Computed values

BaPtGaGe2 (space group No. 107) by r²SCAN+SOC → density of states within about 0.4 eV of the Fermi level 0.329 states/eV per atom